triclinic Mo3Se3S2Te (P1) was studied in rVV10 (remark: without LO-TO splitting), where its highest optical phonon frequency at Γ equals 424 cm^-1.
trigonal In2Ga4PBi5 (P3m1) was studied in SevenNet-l3i5+D3(BJ) (machine-learned potential), where its G_VRH equals 11.25 GPa, its VRH Young's modulus equals 30.97 GPa, its c11 equals 53.88 GPa, its c12 equals 34.55 GPa, its c13 equals 31.92 GPa and its c33 equals 74.10 GPa.
orthorhombic InGa2AlSb4 (Pmm2) was studied in PET-MAD-S 1.6 (machine-learned potential), where its B_0 equals 47 GPa.
orthorhombic Al4GaN5 (Immm) was studied in r2SCAN, where its lowest q = 0 optical phonon frequency ν_opt (minus sign if imaginary) equals 172.3 cm^-1.
TiPtRu2 (P4/mmm) was studied in r2SCAN, where its e-ph resistivity at 300 K (I ∥ ab) equals 19.22 micro-ohm cm, its phonon contribution to the c-axis resistivity at 300 K equals 21.71 micro-ohm cm, its electron-phonon coupling constant λ equals 0.780 and its electronic mean free path at T = 300 K equals 3.889 nm.
Within PBEsol, tetragonal BaSrCa2Ni4Si4 (I4mm) is found to have a B_0 of 29 GPa.
SrCaTi2O6 (Imm2) was studied in HSE06, where its calculated electronic band gap equals 3.70 eV.
rhombohedral NaIrS2 (R-3m) (on the lattice of AgIrS2) was studied in r2SCAN, where its mean nearest-neighbour distance equals 2.369 Å and its average Na-site bond length (2 nearest neighbors) equals 2.425 Å.